Simulation summary

Q: What does PBE+D3(BJ) give for a 2D form of SnVS$_2$Se$_2$ [Pm] (2 layers)?
A: The electronic density of states near the Fermi level (within about 0.2 eV) is 0.466 states/eV per atom, the spin polarisation of the electronic states near the Fermi level is 53.43 % and the highest spin moment of any atom is 0.879 μB.

Task: estimate the r2SCAN result for the (110) face of L10 GaMn (7.7 Å film).
Answer: electronic density of states near the Fermi level (within about 0.2 eV) 0.583 states/eV per atom, spin polarisation of the electronic states near the Fermi level -44.18 % and highest spin moment of any atom 3.729 μB

Q: What does r2SCAN give for the (110) face of HgPt$_2$Fe [P4/mmm] (4.1 Å film)?
A: The electronic density of states near the Fermi level (within about 0.2 eV) is 0.434 states/eV per atom and the spin polarisation of the electronic states near the Fermi level is -15.70 %.

Task: estimate the LDA result for the (11-20) surface of CoAl [P-6m2] (6.8 Å film).
Answer: electronic density of states near the Fermi level (within about 0.2 eV) 0.996 states/eV per atom and highest spin moment of any atom 0.874 μB